Calculated properties

| formula | system | functional | remark | result |
|---|---|---|---|---|
| tetragonal (P42/nmc) phase of ZrO2 doped with Eu on 12.5% of cation sites, with 3.12% of the O sites vacant for charge compensation | fully relaxed, single Zr28Eu4O62 SQS | hybrid DFT (HSE06) | the same calculation in r2SCAN+rVV10 missed its lab check; the tetragonal cell is distorted, and is tetragonal only on average; the cell is held, and may deform if free | tr(ε^S)/3 (static, relative) 36.5; lowest principal static dielectric constant at constant strain 30.7; intermediate principal static dielectric constant (strain-clamped) 33.2; largest principal static dielectric constant at fixed strain 45.6 |
| polar orthorhombic (Pca21) HfO2 with Al on 3.12% of the cation sites, Y on 3.12% of the cation sites and compensating vacancies on 1.56% of the O sites | stress-free, one quasi-random Hf30AlYO63 cell | DFT (r2SCAN) | - | tr(ε^S)/3 (static, relative) 21.7; ε_11^S (static, a = long axis) 18.7; low-frequency dielectric constant along [010], clamped cell 23.5; κ along the polar axis c (static, fixed strain) 23.0 |
| tetragonal P42/nmc HfO2 with Mg and Ta substituting 3.12% and 6.25% of the cations, respectively | fully relaxed, single Hf29Ta2MgO64 SQS | r2SCAN+rVV10 | this method missed its lab check; the tetragonal cell is distorted, and is tetragonal only on average; the cell is held, and may deform if free; functionals disagree widely | tr(ε^S)/3 (static, relative) 93.0; lowest principal static dielectric constant at constant strain 17.8; intermediate principal static dielectric constant (strain-clamped) 72.7; largest principal static dielectric constant at fixed strain 188.6 |
| polar o-ZrO2 co-doped on the cation sublattice with Ba (6.25%) and Ta (12.5%) | fully relaxed, single Zr26Ta4Ba2O64 SQS | DFT (r2SCAN) | - | tr(ε^S)/3 (static, relative) 29.2; ε_11^S (static, a = long axis) 24.9; low-frequency dielectric constant along [010], clamped cell 32.3; κ along the polar axis c (static, fixed strain) 30.3 |
| perovskite-structured KNbO3 | (111) film, +2% equibiaxial in-plane strain, Cm phase, pseudocubic axes labelled so that a ≤ b ≤ c, single-domain at 0 K and fixed strain | DFT-PBEsol | the same calculation in r2SCAN+rVV10 missed its lab check; the cell is polar, so this may be a frozen ferroelectric's response | average static permittivity ⟨ε_s⟩ 31.1; static k value in the film thickness direction 31.5; static dielectric tensor component ε_aa 30.9; static dielectric tensor component ε_bb 31.1; c-axis static κ 31.1 |
| N-substituted m-phase Hf0.5Zr0.5O2 (P21/c) with an anion-site N fraction of 3.12% and a compensating O-vacancy fraction of 1.56% | Hf16Zr16O61N2 SQS supercell, one configuration, matched to the polar phase's (111) plane at 0% biaxial strain, own lowest-energy orientation | DFT (r2SCAN) | not checked against measurements; the monoclinic phase is strongly distorted | tr(ε^S)/3 (static, relative) 25.5; out-of-plane static dielectric constant at constant strain, long axis about 55° and twofold axis about 55° off the film normal, the normal lying in its acute angle 21.5; one third of the trace of the optical dielectric tensor 4.77; lowest principal static dielectric constant at constant strain 17.1; intermediate principal static dielectric constant (strain-clamped) 24.3; largest principal static dielectric constant at fixed strain 35.2 |
| potassium- and Nb-codoped perovskite BaTiO3 (1 K for Ba, 1 Nb for Ti, 8 f.u.) | single SQS, zero stress, Cm, pseudocubic a ≤ b ≤ c, monodomain, 0 K, clamped | DFT (LDA) | the same calculation in r2SCAN+rVV10 missed its lab check; the cell is polar, so this may be a frozen ferroelectric's response | average static permittivity ⟨ε_s⟩ 77.5; static dielectric tensor component ε_aa 76.8; static dielectric tensor component ε_bb 77.8; c-axis static κ 77.8 |
| polar o-ZrO2 co-doped on the cation sublattice with Y (6.25%) and V (6.25%) | fully relaxed, single Zr28Y2V2O64 SQS | DFT-PBEsol | linear only in small fields | tr(ε^S)/3 (static, relative) 34.5; ε_11^S (static, a = long axis) 34.4; low-frequency dielectric constant along [010], clamped cell 31.7; κ along the polar axis c (static, fixed strain) 37.4 |
| monoclinic (P21/c) HfO2 with Y on 6.25% of the cation sites and P on 6.25% of the cation sites | stress-free, one quasi-random Hf28Y2P2O64 cell | r2SCAN+rVV10 | - | tr(ε^S)/3 (static, relative) 17.0; lowest principal static dielectric constant at constant strain 14.3; intermediate principal static dielectric constant (strain-clamped) 16.6; largest principal static dielectric constant at fixed strain 20.1 |
| polar orthorhombic (Pca21) ZrO2 with Sr on 3.12% of the cation sites, compensating vacancies on 1.56% of the O sites and uncompensated vacancies on 3.12% of the O sites | stress-free, one quasi-random Zr31SrO61 cell | DFT-PBEsol | not checked against measurements | tr(ε^S)/3 (static, relative) 27.5; one third of the trace of the optical dielectric tensor 5.96; ε_11^S (static, a = long axis) 23.1; low-frequency dielectric constant along [010], clamped cell 28.4; κ along the polar axis c (static, fixed strain) 31.0 |
| polar orthorhombic (Pca21) HfO2 with La on 6.25% of the cation sites and compensating vacancies on 1.56% of the O sites, with the dopants filling adjacent cation planes in turn, normal to the polar phase's b axis | unstrained Hf30La2O63 supercell | DFT (LDA) | - | tr(ε^S)/3 (static, relative) 22.7; ε_11^S (static, a = long axis) 20.1; low-frequency dielectric constant along [010], clamped cell 24.3; κ along the polar axis c (static, fixed strain) 23.8 |
| tetragonal (P42/nmc) HfO2 with Mg on 6.25% of the cation sites and W on 6.25% of the cation sites | stress-free, one quasi-random Hf28Mg2W2O64 cell | DFT (LDA) | the same calculation in r2SCAN+rVV10 missed its lab check; the tetragonal cell is distorted, and is tetragonal only on average; linear only in small fields | tr(ε^S)/3 (static, relative) 36.4; lowest principal static dielectric constant at constant strain 19.9; intermediate principal static dielectric constant (strain-clamped) 40.2; largest principal static dielectric constant at fixed strain 49.0 |
| tetragonal P42/nmc HfO2 with Si and Sn substituting 6.25% and 6.25% of the cations, respectively | fully relaxed, single Hf28Si2Sn2O64 SQS | r2SCAN+rVV10 | this method missed its lab check; the tetragonal cell is distorted, and is tetragonal only on average; functionals disagree widely | tr(ε^S)/3 (static, relative) 31.2; lowest principal static dielectric constant at constant strain 16.6; intermediate principal static dielectric constant (strain-clamped) 37.1; largest principal static dielectric constant at fixed strain 40.1 |
| Pca2₁ Hf0.5Zr0.5O2 with 6.25% Y on cation sites and 3.12% Cl on anion sites | fully relaxed, single Hf15Zr15Y2O62Cl2 SQS | hybrid DFT (HSE06) | - | tr(ε^S)/3 (static, relative) 23.4; ε_11^S (static, a = long axis) 20.3; low-frequency dielectric constant along [010], clamped cell 24.8; κ along the polar axis c (static, fixed strain) 25.1 |
| non-centrosymmetric orthorhombic Pca21 HfO2 with S on 3.12% of the anion positions | unstrained Hf32O62S2 supercell | DFT-PBEsol | - | tr(ε^S)/3 (static, relative) 23.2; ε_11^S (static, a = long axis) 21.0; low-frequency dielectric constant along [010], clamped cell 25.2; κ along the polar axis c (static, fixed strain) 23.3 |
| Gd,Ti-codoped t-Hf0.5Zr0.5O2 (P42/nmc) with 6.25% Gd and 3.12% Ti on the cation sublattice and 1.56% of O sites vacant for charge compensation | fully relaxed, single Zr15Hf14Gd2TiO63 SQS | DFT-PBEsol | the same calculation in r2SCAN+rVV10 missed its lab check | tr(ε^S)/3 (static, relative) 42.5; lowest principal static dielectric constant at constant strain 23.2; intermediate principal static dielectric constant (strain-clamped) 49.5; largest principal static dielectric constant at fixed strain 54.7 |